Computed values

With DFT (r2SCAN), we obtain for the 14 O atoms (those within 4 Å of the defect) at an O vacancy holding one H (charge -1; as H on metal; the missing O was bonded to 4 In; nearest metals In at 2.2 Å, In at 2.2 Å, In at 2.2 Å, In at 2.3 Å and In at 3.6 Å) in amorphous In-Ga-Zn-O (In:Ga:Zn = 10:1:1) (remark: not checked against measurements; a learned potential made the glass; it may ionize in a larger cell; metals trap two of the electrons, and in HSE06 such forms are almost never as stable as charge +1; without the cell's charged background, about 0.2 eV higher per unit of positive charge) an average defect-induced change in the initial-state O 1s binding energy of the same atoms of -0.11 eV.